Computed values

[HSE06 on r2SCAN geometries] indium zinc oxide (amorphous, 2 In per 1 Zn), O atom (bonded to 2 In and 2 Zn; 2.84 Å from the defect) at an O vacancy holding one H (charge +1; as H on metal; the missing O was bonded to 3 In and 1 Zn; nearest metals In at 2.1 Å, Zn at 2.4 Å, In at 2.6 Å, In at 2.7 Å and In at 3.0 Å) (remark: such values missed their lab check; a learned potential made the glass; includes a lasting rearrangement of the glass): ¹⁷O quadrupole coupling constant (C_Q) = -2.06 MHz
[CCSD(T)//ωB97X-D3(BJ)] gas-phase ion-pair formation e⁻ + VCpF → VF⁺ + Cp⁻ + e⁻ (remark: not checked against measurements): 0 K thermochemical limit for the reaction = 10.42 eV
[r2SCAN+rVV10] adsorbed Mg monomer on ML 1T-SnS2 (remark: this method missed its lab check on barriers): minimum activation energy for surface diffusion by hopping = 0.797 eV
[r2SCAN + T-matrix and Boltzmann transport] zinc-blende ZnTe, Si replacing Te, q = -2, without phonon-carrier scattering (remark: this method missed its lab check on dopants that give free carriers; the defect's scattering is probably a little low; the change in the bonds probably reaches beyond the atoms calculated): critical defect concentration for a 10% drop in κL at 300 K = 3.2e+19 cm⁻³, critical defect concentration for a 50% drop in κL at 300 K = 4.6e+20 cm⁻³
[r2SCAN-D4//ωB97X-D3(BJ)] vapor-phase conversion of Al(C2H5)3 and CF3 into Al(C2H4)(C2H5)2 and CHF3 by an abstraction mechanism: enthalpy of reaction at 298 K = -80.6 kJ/mol
[r2SCAN] In-Ga-Zn oxide (amorphous, 10:1:1 metal atomic ratio), Ga atom (bonded to 4 O; to 5 O without the defect; 3.58 Å from the defect) at interstitial H (charge -1; as H on metal; nearest metals In at 1.8 Å, Zn at 2.2 Å, In at 2.8 Å, In at 3.2 Å and In at 3.2 Å) (remark: such values missed their lab check; a learned potential made the glass; usually not the lowest form at this charge; includes a lasting rearrangement of the glass): ⁷¹Ga quadrupole coupling C_Q (eQV_zz/h) = 21.5 MHz, EFG tensor asymmetry = 0.26
[DD-r2SCAN] beta-gallium(III) oxide (space group No. 12), Se replacing O, O sublattice position coordinated by 3 Ga atoms, mean separation 1.91 Å, total spin magnetization 1 μB (charge state +3), 0 μB (charge state +2) (remark: one charge is never the lowest (negative U); such barriers missed their lab check, and real ones can be far lower): classical electron trapping barrier from configuration-coordinate potential energy curves, defect charge +3 before capture = 1.42 eV, Marcus barrier for electron capture in charge state +3 = 1.81 eV
[r2SCAN+rVV10] amorphous InGaZnO4 surface with 6.9 OH groups per nm², band of the Si-O stretch of O bonded to Ga and Si (mixed with the Ga-O stretch of O bonded to Ga and Si; one mode per cell) at the reacting site before the step O-SiH2(NHtBu)* + H2O → O-SiH2(OH)* + tBuNH2 (earlier: SiH2(NHtBu)2 binds at O-H and loses NHtBu as tBuNH2), 1.2 nm² supercell (remark: one small patch, and a learned potential made the glass): ⟨d⟩ of the stretching bonds = 1.622 Å, Cartesian interatomic force constant along the bond = 27.9 eV/Å², relative contribution of the named vibration to the band = 72 %
[r2SCAN+rVV10] (101) surface of α-cristobalite SiO2 with 4.9 Q³ silanols/nm², band of the rock of CH3 bonded to Si (the 2nd highest in wavenumber of 4 such; one mode per cell) at the reacting site after the step O-H* + SiMe3Cl → O-SiMe2Cl* + CH4, 1.6 nm² supercell (remark: such values missed their lab check in r2SCAN+rVV10; the product may have lower forms): harmonic frequency with H replaced by D = 695 cm⁻¹
[PBEsol] Si diffusion along the Σ9 (114)[1-10] symmetric tilt grain boundary in bcc W (remark: the same calculation in r2SCAN missed its lab check; may depend on the cell's width): Ea along [22-1], with any defect formation energy included = 4.77 eV, activation energy in the easiest direction minus the bulk value = -2.91 eV, activation energy of the triple product sδD_gb minus that of bulk diffusion (easiest direction) = -4.47 eV
[DD-PBE0 on HSE06 geometries] cubic boron nitride, Cr replacing B, charge 0, spin 3/2, about C2v symmetry, nucleus: N with 3 B at 1.53 Å and 1 Cr at 1.82 Å, 1.82 Å from the atom with the most spin, mean of 2 alike: isotropic part of the nitrogen-14 hyperfine tensor = -3.67 MHz, axial part b of the ¹⁴N hyperfine interaction (A∥ = a_iso + 2b) = -0.69 MHz, e²Qq/h (¹⁴N) = -1.11 MHz, local spin population from Voronoi analysis = 0.006 electrons
[LAK on r2SCAN geometries] GaAlAs2 (P-4m2) with Cd on 6.25% of the Ga sites (6.8×10²⁰ cm⁻³), ordered alloy, periodic array of neutral dopants, at the undoped r2SCAN lattice, no spin-orbit coupling (remark: the same calculation in HSE06 missed its lab check): calculated band-gap change ΔEg for jellium hole doping of the pure host to the same carrier concentration = 0.009 eV, optical bandgap increase of the undoped host with as many holes in a homogeneous neutralizing background = 0.226 eV, optical effective mass of the undoped host with the same number of holes in a jellium background = 0.500 m_0, unscreened ħω_p (undoped host, same hole concentration in jellium) = 1.37 eV
[HSE06 on r2SCAN+rVV10 geometries] monolayer of Al2S2Se adopting the α-In2Se3 structure, layer sequence Se–Al–S–Al–S from top to bottom, reference: polar form with bottom tetrahedral metal, AbCaB configuration with both cations octahedral and the middle anion centred, at the polar form's lattice constant (remark: not checked against measurements): total energy minus that of the polar structure = 383.14 meV per 5-atom cell
[r2SCAN] monoclinic (P21/c) ZrO2 with Zn on 6.25% of the cation sites and W on 6.25% of the cation sites, stress-free, one quasi-random Zr28Zn2W2O64 cell (remark: not checked against measurements): shortest edge length of the pseudo-cubic unit cell = 5.136 Å, bpc (apc ≤ bpc ≤ cpc) = 5.200 Å, longest pseudocubic lattice constant = 5.318 Å
[ωB97M-V/SMD//B3LYP-D4 with no outer waters] [RuO(C3H2O4)(H2O)3] in aqueous solution, octahedral, triplet, ligand bound by 2 carboxyl O; ligand, in any protonation state: malonate: IAO partial charge of Ru = 1.45 e, intrinsic atomic orbital charge on the malonate ligand = -1.32 e, average H2O ligand charge (IAO) = 0.17 e, oxo ligand charge (IAO) = -0.64 e, intrinsic atomic orbital (IAO) charge of the most positive hydrogen = 0.446 e, spin population at the Ru center = 1.22
[HSE06] ordered Ge0.25Si0.75 (space group No. 115), Rh replacing Ge, ordered phase of the alloy (remark: this method missed its lab check on levels): configuration-coordinate crossing-point barrier for electron capture by the +1 charge state = 0.19 eV
[r2SCAN ΔSCF on r2SCAN+rVV10 geometries] amorphous HfO2 with 6.7 OH per nm², O atom (in a molecule with no bond to the surface; bonded to S; one of 2 alike) of intact adsorbed MeSO3H, coverage 0.84 per nm² (remark: not checked against measurements; one small patch, and a learned potential made the glass; at best metastable, as a reacted form is lower): O 1s core-electron binding energy (CEBE) shift referenced to O attached to S in an isolated CH3SO3H molecule = -1.65 eV, initial-state part of the O 1s shift (relative to O bonded to S in gaseous MeSO3H) = -0.53 eV, final-state (screening) part of the O 1s shift (relative to O bonded to S in gaseous MeSO3H) = -1.12 eV
[r2SCAN] ordered Mg0.125Zn0.875Se (space group No. 216), Sb replacing Se, ordered alloy, 16e Wyckoff site, 4-fold Zn coordination, average bond length 2.47 Å: Q_Bader(Sb), q = +1 = -0.21 e, Q_Bader(Sb), q = -1 = -0.53 e
[rev-vdW-DF2//r2SCAN+rVV10] fluorinated monoclinic ZrO2(001), with 7.5 bridging F per nm², after replacing 0.9 O per nm² by 2 F each, removal of one surface atom as ZrF4(g), 1.07 nm² cell (remark: not checked against measurements; a rebuilt layer, which a real surface needn't reach; an upper bound): energy of removal at the most favourable site found, using surface ligands where any are needed = 4.19 eV
[RPBE//rev-vdW-DF2] HCOOH* → HCO* + OH* over Rh(111) precovered with acetylacetonate at 1.3 nm⁻², 1.57 nm² cell, acac: acetylacetonate (remark: the barrier may be too high, as the path starts above the reactants' lowest state): ETS − EIS, with the adsorbed reactant as initial state = 0.71 eV, activation energy of the reverse reaction from the separately adsorbed products = 0.54 eV
[RPBE//rev-vdW-DF2] IrO2 adsorbed on Ir(100) (remark: the same calculation in rev-vdW-DF2 missed its lab check): binding energy to the surface (negative if bound) = -3.76 eV, reaction energy of formation from solid iridium, gaseous H2O and gaseous H2 = 1.78 eV
[HSE06 on r2SCAN+rVV10 geometries] 180-degree domain wall lying in (010) in ferroelectric Pca21 Hf0.500Zr0.500O2, tetragonal distortion pattern reversed across the wall, polar layers aligned, Pbca-like at the wall, single random configuration of 168 sites (remark: not checked against measurements): EDW = -11 mJ/m²
[RPBE on r2SCAN geometries] TaN (space group P-6m2), Bi on N's site (remark: not checked against measurements): heat of solution of bismuth (references: bulk Bi, N2) = 12.89 eV
[PBEsol on r2SCAN geometries] PtAl2 (platinum dialuminide) (space group No. 225), Ca diffusing by the vacancy mechanism, substitutional on the Al site, paired with V_Al (remark: not checked against measurements; activation energies built on it missed their lab check): 3D migration barrier = 1.11 eV, highest transition-state energy among the impurity hops, referenced to the ground-state impurity–vacancy complex = 1.11 eV